Computed values

## AlN (Fm-3m), -2.4% biaxial strain in the (001) plane
HSE06 results
calculated band gap: 5.99 eV
lab value: unstrained AlN (2H, P63mc): band gap = 6.2 eV (300 K)

## Cu₂AlGaI₈ (C2)
HSE06 results
calculated band gap: 3.23 eV

## 1T-HfSe₂
evGW0@PBEsol results
calculated band gap: 1.24 eV
lab value: band gap = 1.13 eV (n-type)

## B2 PdAl (Pm-3m), +3.38% shear strain between [110] and [001]
PBEsol results
calculated band gap: 0.00 eV

## RbMg4P2As (P4/mmm)
HSE06 results
calculated band gap: 1.79 eV

## CrIr₅ (Cmmm)
PBEsol+DMFT results
calculated band gap: 0.00 eV

## Sb2Al3N5 (I-4m2), at 3 GPa
r2SCAN results
calculated band gap: 0.00 eV

## SrLaPdIn (F-43m)
r2SCAN-L results
calculated band gap: 0.00 eV

## InVO₄ (I4₁/a), on the lattice of ScVO4
HSE06 results
calculated band gap: 3.32 eV

## RbSi (P-62m)
HSE06 results
calculated band gap: 1.82 eV

## MgTl₂SiTe₄ (I-42m), +3% uniaxial strain along [100]
PBEsol results
calculated band gap: 0.48 eV

## La₂InGa₃Al₄ (Amm2), +1.6% uniaxial strain along [001], other dimensions held
HSE06 results
calculated band gap: 0.00 eV

## wurtzite MgTe (P63mc)
B1WC results
calculated band gap: 3.37 eV
lab value: band gap = 3.49 eV (β, wurtzite, direct)

## AgCuZnSiSe4 (I-4)
r2SCAN+SOC results
calculated band gap: 0.68 eV

## La₄O (Pm-3m)
HISS results
calculated band gap: 0.00 eV

## Lu₄Cu₄O₄SSe₃ (P4mm)
DD-RSH-CAM+SOC results
calculated band gap: 2.89 eV

## YNbSi (P4/nmm)
LDA results
calculated band gap: 0.00 eV

## MgSbSe₂I (C2/m), +1.6% uniaxial strain along [100], other dimensions held
HSE06 results
calculated band gap: 1.92 eV

## orthorhombic BaSi₂ (Pnma), +1.5% uniaxial strain along [001], other dimensions held
PBEsol results
calculated band gap: 0.66 eV
lab value: unstrained BaSi2 (orthorhombic BaSi2 type, Pnma): band gap = 1.3 eV (300 K, indirect)

## W₂SeSTe₂ (P1)
HSE06+D3(BJ) results
calculated band gap: 1.23 eV

## B19 TiAu (Pmma), -3% biaxial strain in the (100) plane
PBEsol results
calculated band gap: 0.00 eV

## InAl₂PAs₂ (Imm2), at 0.5 GPa
LDA results
calculated band gap: 1.39 eV

## SnGe₂ (Imm2)
r2SCAN results
calculated band gap: 0.00 eV

## Sr2SiO4 (I4/mmm)
HSE06 results
calculated band gap: 5.86 eV

## H (I4/mmm), at 2 GPa
HSE06+D3 results
remark: doubtful: two programs disagree under rVV10
calculated band gap: 9.68 eV
lab value: H2 (solid, P63/mmc) at ambient pressure: optical gap = 11.1 eV (solid hydrogen, absorption edge, approximate)

## CdBeZn2S4 (R3m)
HSE06 results
calculated band gap: 2.92 eV

## Y₃SiC (Pm-3m)
HSE06 results
calculated band gap: 0.00 eV

## Al₅Bi₂As₂Sb (R3m)
B1WC results
calculated band gap: 0.69 eV

## Cu₃AsSe₂S₂ (Cmm2)
r2SCAN-L results
calculated band gap: 0.00 eV

## BaB₂ZrS₃O₃ (P1)
N12 results
calculated band gap: 2.36 eV

## CdSiAsP (I2₁2₁2₁), on the lattice of ZnSiAsP
HSE06 results
calculated band gap: 1.95 eV

## CdPbF₆ (R-3), on the lattice of MgPbF6
r2SCAN+D3(BJ) results
calculated band gap: 3.08 eV